Calculated properties

[r²SCAN + a Boltzmann size-effect model] Pd2Nb (Immm), (110)-oriented single crystal, current in the (110) plane at 90° to [1-10], completely diffuse boundary scattering at the surfaces (remark: not checked against measurements; its bulk resistivity comes from a calculation that missed its lab check): resistivity of a 5 nm wide square wire at 295 K = 52.3 μΩ·cm, resistivity of a 10 nm wide square wire at 295 K = 36.6 μΩ·cm, resistivity of a 20 nm wide square wire at 295 K = 28.4 μΩ·cm
[GGA-PBEsol] monoclinic (P21/c) HfO2 with Al on 12.5% of the cation sites and compensating vacancies on 3.12% of the O sites, with the dopants filling adjacent cation planes in turn, normal to the polar phase's b axis, stress-free, Hf28Al4O62 cell (remark: not checked against measurements): short lattice constant of the pseudocubic cell = 5.083 angstrom, intermediate-length cell edge in the pseudocubic setting = 5.122 angstrom, longest pseudocubic lattice constant = 5.275 angstrom
[a collision-limit estimate on ωB97M-V//PBE0-D3(BJ)] gas-phase reaction Hf(NMe2)3(OtBu) → Hf(NMe2)2(OtBu) + NMe2 (remark: not checked against measurements): upper limit of log10 k∞ (k∞ in s⁻¹) at 200 °C = -23.2, upper limit of log10 k∞ (k∞ in s⁻¹) at 300 °C = -15.7, upper limit of log10 k∞ (k∞ in s⁻¹) at 400 °C = -10.5
[LAK on r²SCAN geometries] bulk SiGe (F-43m) in which 3.12% of the germanium sites are occupied by bismuth (impurity density 7.3×10²⁰ cm⁻³), ordered alloy, periodically repeated neutral dopants, lattice constants fixed at the undoped r2SCAN values, no SOC (remark: the same calculation in HSE06 missed its lab check): Fermi level position above the VBM = 1.248 eV
[HSE06 on r²SCAN geometries] amorphous form of Ga2O3, O atom (neighbours Ga at 1.85 Å (which has 3 O), Ga at 1.87 Å (5 O), Ga at 1.95 Å (5 O); 3.43 Å from the defect) at an O vacancy holding one H (charge 0; as H on metal; the missing O was bonded to 3 Ga; nearest metals Ga at 1.8 Å, Ga at 2.2 Å, Ga at 2.2 Å, Ga at 3.0 Å and Ga at 3.2 Å) (remark: not checked against measurements; a learned potential made the glass; this form is never the stable one in HSE06): ¹⁷O isotropic hfcc = -47.7 MHz, oxygen-17 principal hyperfine parameter A of smallest magnitude = -40.1 MHz, ¹⁷O hyperfine principal value (intermediate in magnitude) = -40.5 MHz, principal ¹⁷O HFCC (largest in magnitude) = -62.4 MHz
[optB88-vdW//rev-vdW-DF2] CH2CHCH* → CHCHCH* + H* on Ni(111) (remark: not checked against measurements): ΔEr (each adsorbed species calculated separately) = -0.11 eV
[detailed balance with unit sticking on RPBE//rev-vdW-DF2] Mo(PhEt)2 adsorbed on Mo(321), PhEt: ethylbenzene (remark: the same calculation in rev-vdW-DF2 missed its lab check on binding energies): log10 of the desorption rate constant in s⁻¹ at 200 °C = -13.7, log10 of the desorption rate constant in s⁻¹ at 300 °C = -8.2, log10 of the desorption rate constant in s⁻¹ at 400 °C = -4.4
[HSE06-D3(BJ)//r²SCAN+rVV10 with a ωB97M-V cluster correction] H-covered Si(111), reaction Si3H8(g) + H* → Si2H5* + SiH4(g) (exchange with a surface group; the molecule's Si atom gives one of its own H atoms to the leaving group, and takes the surface's) at a surface Si atom, 1.15 nm² cell (remark: not checked against measurements; the saddle covers only part of the step): activation energy from the adsorbed state = 1.65 eV, E(TS) − E(separated reactants) = 1.23 eV, reverse activation energy relative to the adsorbed products = 1.96 eV, largest energy rise from any state to any later state along the reaction coordinate, including product desorption = 1.65 eV
[RPBE//rev-vdW-DF2] CF3C(O)2CHC(CF3)O(a) → CHC(CF3)O(a) + CF3C(O)O(a) on the iridium (111) surface (remark: not checked against measurements): ΔEr (each adsorbed species calculated separately) = -1.38 eV
[r²SCAN on HSE06 geometries] alpha-quartz SiO2 (P3221), C on O's site next to C on O's site, charge -1, spin 1/2, about C1 symmetry, nucleus: O with 2 Si at 1.59 to 1.63 Å, 3.66 Å from the atom with the most spin (remark: in a test radical the isotropic part was over 25% off the all-electron value): ¹⁷O A_iso = -25.7 MHz, electron–nuclear dipolar coupling constant T for ¹⁷O (A∥ = A_iso + 2T) = -1.81 MHz
[ωB97M(2)//PBE0-D3(BJ)] gas-phase reaction V(NEtMe)4 → V(NHMe)(NEtMe)3 + C2H4 (remark: not checked against measurements): reaction enthalpy at 298 K = 89.9 kJ/mol
[HSE06 (relaxed in HSE06) + transition-state theory with r²SCAN prefactors] H interstitial in amorphous In-Ga-Zn-O (In:Ga:Zn = 2:2:1), independent structural model 8 with 168 atoms (remark: a learned potential made the glass; the activation energy is too high, to judge by measurements): activation energy for defect diffusion (charge +1, 100–400 °C) = 1.30 eV, log D0 (base 10, D0 in cm²/s) from the Arrhenius relation D = D0 exp(-Ea/kT), q = +1, 100 to 400 °C = -0.8
[r²SCAN+rVV10] amorphous HfO2 with 6.7×10¹⁴ OH/cm², reaction imidazole → N2C3H3* + H* (by N-H scission), 1.19 nm² supercell (remark: one patch of a glass that a learned potential made): H-O distance of the bond formed in the reaction, in the product geometry = 1.02 angstrom, N-Hf distance of the bond formed in the reaction, in the product geometry = 2.35 angstrom
[PBE0-D3(BJ)//ωB97X-D3(BJ)] gas-phase insertion Pt(CH3)3Cp + SiH2 → Pt(SiH2CH3)(CH3)2Cp (remark: the same calculation in ωB97M-V missed its lab check on transition metals' reaction enthalpies): enthalpy of reaction at 298 K = -365.3 kJ/mol
[GGA-PBEsol] CsRh2As2 (I4/mmm), r2SCAN structure: ⟨vF⟩ = 5.75 ×10⁵ m/s
[PBEsol ΔSCF on HSE06 geometries] SiO2/Si(001), Si atom (bonded to 3 O at 1.64 to 1.66 Å and 1 Si at 2.32 Å; 1.4 Å from the defect's centre; 4.1 Å into the amorphous SiO2 from the interface) at an O vacancy (charge 0; 5.3 Å into the amorphous SiO2 from the interface) in a stack (remark: atoms' shifts narrowly missed their lab check; one small model of the interface; the frozen core made Si's shifts 12% too large in test molecules): XPS binding-energy shift of Si 2p from the same atom's defect-free value = -0.65 eV, initial-state component of the Si 2p CLS vs. the same atom in the defect-free cell = -0.26 eV, final-state relaxation contribution to the Si 2p BE shift vs. the same atom with no defect = -0.39 eV